CaSn2Ge2O9 (space group C2); DFT-PBEsol (remark: doubtful); hole mass (harmonic mean over directions) 4.383 m_e
CuNi2Te2S4 (space group Cm); DFT (LDA); density of states within about 0.4 eV of the Fermi level 0.564 states/eV per atom